Simulation summary

Crystal & Case & Theory & Remark & Quadrupole coupling C_Q of ¹⁷O [MHz] \\
\hline
amorphous form of InGaZnO4 & O atom (bonded to 1 In and 2 Ga; to 2 In and 2 Ga without the defect; 3.62 Å from the defect) at interstitial H (charge +1; as a hydroxyl; nearest metals Zn at 2.2 Å, Zn at 2.4 Å, Zn at 2.7 Å, In at 2.7 Å and In at 2.9 Å) & LAK on r²SCAN geometries & such values missed their lab check; a learned potential made the glass & -3.14 \\